According to r2SCAN, the complex formed by H in an interstitial position and F in an interstitial position in monoclinic InGaZnO4 (space group P2/m) (Ga and Zn ordered in rows, charge 0, C1 symmetry, atom: the defect's H, with 1 O as neighbours) has an Einstein frequency along the stiffest axis (all other atoms fixed) of 3523 cm^-1, a second-highest vibrational wavenumber from the single-atom partial Hessian (all other atoms frozen) of 1028 cm^-1 and a lowest vibrational wavenumber from the single-atom partial Hessian (all other atoms frozen) of 801 cm^-1.
According to rev-vdW-DF2//r²SCAN+rVV10, the reaction HfCp(NMe2)3 → C11H22HfN3* + H* (by C-H scission; HfCp(NMe2)3 = (cyclopentadienyl)tris(dimethylamido)hafnium) at a full inhibitor layer of N,N-dimethylaniline (bound by PhNMe2 → C8H10N* + ½ H2; 2.0 per nm²), less one molecule per cell, on clean W(110) (1.48 nm² supercell) (remark: not checked against measurements) has a ΔE_TS (vs. separated reactants) of -1.22 eV, an activation energy E_a referenced to the adsorbed state of 0.56 eV, a transition-state energy difference between the inhibited and uninhibited surfaces (inhibited − uninhibited, each at its best site) of 1.45 eV and a reaction energy to the adsorbed products, relative to the separated reactants of -2.33 eV.
At the ωB97M-V/SMD//B3LYP-D4 level, the aqueous cleavage of the B-O bond of B(OH)2-OPO(OH)2 (a cluster model of borophosphosilicate glass) by water (helped by H3PO4) (3 further explicit waters, etchant at 1 mol/L, associative path) (remark: this method missed its lab check) shows a free energy of activation ΔG_act (25 °C, max. rise from reactants or any prior minimum) of 31.7 kJ mol⁻¹, a log10 of the Eyring rate constant per bond (s⁻¹) at 25 °C and 1 M etchant of 7.2 and a common logarithm of the per-bond second-order rate constant k_2 in L mol⁻¹ s⁻¹ (Eyring theory, 25 °C, infinite dilution) of 9.0.
At the PBEsol on HSE06 geometries level, a zinc–oxygen divacancy in wurtzite ZnO (space group P6_3mc) (charge +1, spin 1/2, about C1 symmetry, nucleus: O with 3 Zn at 1.89 to 1.90 Å, 3.5 Å from the atom with the most spin) shows a ¹⁷O isotropic hyperfine coupling constant of -5.14 MHz, an anisotropic part b of the ¹⁷O hyperfine interaction (A∥ = a_iso + 2b) of -11.8 MHz, a quadrupolar coupling constant χ of oxygen-17 of 2.48 MHz and a local spin population from Voronoi analysis of 0.078 electrons.
According to PBE0-D3(BJ)//ωB97X-D3(BJ), the gas-phase dissociative ionization e⁻ + BF3(thf) → BF3 + THF⁺ + 2 e⁻ (thf: tetrahydrofuran) (remark: not checked against measurements) has an E_th (thermochemical, 0 K) of 9.72 eV.
At the r²SCAN-D4//ωB97X-D3(BJ) level, the gas-phase dissociative ionization e⁻ + RuCp(SiH3)(CO)2 → Ru(SiH3)(CO)2 + Cp⁺ + 2 e⁻ (remark: not checked against measurements) shows an E_th (thermochemical, 0 K) of 12.69 eV.
According to transition-state theory on optB88-vdW//r²SCAN+rVV10, bis(ethylbenzene)molybdenum adsorbed on a full inhibitor layer of butylphosphonic acid (bound by BuPO3H2 + OH* → PC4H10O3* + H2O; 5.4 per nm²), less one molecule per cell, on a-Al2O3 slab with 7.2 surface OH per nm² (1.11 nm² supercell) (remark: not checked against measurements; crowded by its periodic images; one patch of a glass that a learned potential made; the reference layer relaxed to a lower form; the slab has a lower form; with estimated vibrations) has an Arrhenius desorption activation energy of the intact molecule at 250 °C of 1.16 eV, a log10 of the molecular desorption rate constant in s⁻¹ at 150 °C of 4.6, a log10 of the molecular desorption rate constant in s⁻¹ at 250 °C of 7.3 and a log10 of the molecular desorption rate constant in s⁻¹ at 350 °C of 9.0.
According to DD-PBE0, oxygen interstitial (O_i) in amorphous In2O3 (site relaxing to a peroxide at q = 0, d(O–In) = 2.12, 2.20 Å on the first O and 2.17, 2.21 Å on the second, E_F = E_CBM, μ_O = ½E(O2)) (remark: a learned potential made the glass; not checked against measurements, and a related check on crystals missed; one site in one model) has an E^f (q = 0) of 0.97 eV and an E^f (q = -2) of -0.06 eV.
According to HSE06-D3//r²SCAN+rVV10, Si(nPr)(OMe)3 adsorbed on bare α-MoO3(010) (coverage 0.77 per nm², reacted: split into SiC3H9O3 (on Mo and O) and C3H7O (with O from the surface, unbound), 1 Si-C bond opened) (remark: not checked against measurements; other products may be lower) has an E_ads for reactive adsorption from the gas phase (negative if exothermic) of -1.43 eV.
According to PW6B95-D3(BJ)//ωB97X-D3(BJ), the product complex of the gas-phase protolysis RhF6 + N2H4 → Rh(NH2NH)F5 + HF (quartet) (remark: not checked against measurements) has an enthalpy change from the free reactants at 298 K of -346.1 kJ mol⁻¹.
According to PW6B95-D3(BJ)//ωB97X-D3(BJ), the gas-phase abstraction Ru(dmbd)(CO)3 + OH → Ru(CH3C(CH2)C(CH2)CH2)(CO)3 + H2O (dmbd: 2,3-dimethylbutadiene) (remark: the same calculation in ωB97M-V missed its lab check on activation energies) has an enthalpic barrier at 298 K from infinitely separated reactants along the doublet reaction path of -14.2 kJ mol⁻¹.
According to ωB97M-V//ωB97X-D3(BJ), the gas-phase dissociative electron attachment e⁻ + MoO2(NEt2) → MoO(NEt2)⁻ + O (remark: not checked against measurements) has an E_th (thermochemical, 0 K) of 5.64 eV.